First-principles data

CaLuS2 (P4/mmm)
functional: PET-OMAD-S (machine-learned potential)
formation energy per atom: -1.96 eV atom⁻¹

Co7Ag (Fm-3m)
functional: MACE-MPA-0 (machine-learned potential)
formation energy per atom: 0.23 eV atom⁻¹

ordered Zr$_4$Al$_{0.5}$In$_{0.5}$ (P4/m, #83)
functional: r²SCAN
formation energy per atom: -0.20 eV atom⁻¹

Hf2In (P63/mmc)
functional: r²SCAN
formation energy per atom: -0.18 eV atom⁻¹

ordered GaP$_{0.8}$As$_{0.2}$ (Imm2, #44)
functional: r²SCAN
formation energy per atom: -0.50 eV atom⁻¹

WAlO4 (Cmmm)
functional: HSE
formation energy per atom: -2.46 eV atom⁻¹

RuCs$_2$ClBr$_5$ (I4mm, #107)
functional: OFR2
formation energy per atom: -1.31 eV atom⁻¹

Ni3Rh (Pm-3m)
functional: RPA@PBEsol
remark: doubtful: it includes the strain energy of another functional's geometry
formation energy per atom: 0.01 eV atom⁻¹

PbLi$_2$GeTe$_4$ (I-42m, #121)
functional: PET-OMat-S (machine-learned potential)
formation energy per atom: -0.48 eV atom⁻¹

Lu3O4Br (P4/mmm)
functional: r²SCAN
formation energy per atom: -3.44 eV atom⁻¹

ordered Fe$_3$Ga$_{1.5}$Al$_{0.5}$V (Immm, #71)
functional: GGA-PBEsol
formation energy per atom: -0.32 eV atom⁻¹

ordered Mg$_{0.25}$Hg$_{0.25}$Zn$_{0.5}$Te (I-42m, #121)
functional: AM05
remark: doubtful: it includes the strain energy of another functional's geometry
formation energy per atom: -0.44 eV atom⁻¹